First-principles data

[r²SCAN] Ba3Sr3Sb2N2 in P63/mmc: volume = 30.5 Å³ per atom
[r2SCAN+rVV10] 15R-ZnS in R3m, #160, (11-23) surface plane: surface energy = 0.82 J/m²